Computed values

r2SCAN gives ZrWMo14 intermetallic (Cmmm) a Drude plasma frequency of 7.21 eV, a Fermi-surface rms average of vF of 8.02 ×10⁵ m/s, a ρλ of 8.06 ×10⁻¹⁶ Ω m², an ωp,min of 6.67 eV, a max. plasma freq. of 7.48 eV and a ρλ product along the best axis of 7.56 ×10⁻¹⁶ Ω m².
r2SCAN predicts that ordered BeTe0.6Se0.4 (I-4m2) has a shear modulus G of 47.1 GPa, a Young's modulus (Y) of 114 GPa, a Poisson's ratio of 0.21, a mass density of 4.77 g cm⁻³, a bulk modulus of 66.3 GPa and a universal anisotropy index A^U of 0.31.